m-Hf0.5Zr0.5O2 (011) slab in vacuum (P21/c, 8 cation layers), Hf and Zr in alternate planes, with 1 NH3 taken up on each face per 38 Å² cell by PBEsol on r2SCAN+rVV10 geometries (remark: not checked against measurements) -> surface energy σ (mean of both faces, relative to the crystal and free NH3 at 0 K) 0.88 J m-2, energy measured from the monoclinic (P21/c) bulk and a reservoir of free NH3 at 0 K 258.1 meV per cation, integral adsorption energy per NH3, starting from the uncovered film (negative for exothermic uptake) -1.593 eV
unsupported (001) nanosheet comprising 6 cationic layers of antipolar Pbca-ZrO2, indexed on a 10.1 × 5.3 × 5.1 Å cell, with 2 × (O replaced by NH) on each face per 53 Å² cell by LDA on r2SCAN+rVV10 geometries (remark: not checked against measurements) -> surface energy σ (mean of both faces, relative to the crystal and free NH3 and H2O at 0 K) 2.52 J m-2, E_rel w.r.t. bulk monoclinic P21/c, NH3(g) and H2O(g) at 0 K 722.0 meV per cation, total energy of the corresponding bulk phase relative to the bulk m-phase (P21/c) 26.4 meV per cation
free-standing rutile (P42/mnm) GeO2(110) slab with 4 cation layers, 2×1 cell, with 2 HCl taken up on each face per 36 Å² cell by r2SCAN+rVV10 (remark: not checked against measurements) -> surface energy σ (mean of both faces, relative to the crystal and free HCl at 0 K) 0.19 J m-2, E − E(bulk P42/mnm rutile + free HCl) at 0 K 52.0 meV per cation, integral adsorption energy per HCl, starting from the uncovered film (negative for exothermic uptake) -1.382 eV
unsupported (011) nanosheet comprising 8 cationic layers of antipolar Pbca-HfO2, indexed on a 10.0 × 5.2 × 5.0 Å cell, with 6 H2O taken up on each face per 72 Å² cell by PBEsol on r2SCAN+rVV10 geometries (remark: the same calculation in r2SCAN+rVV10 missed its lab check) -> surface energy σ (mean of both faces, relative to the crystal and free H2O at 0 K) -0.23 J m-2, integral adsorption energy per H2O, starting from the uncovered film (negative for exothermic uptake) -1.527 eV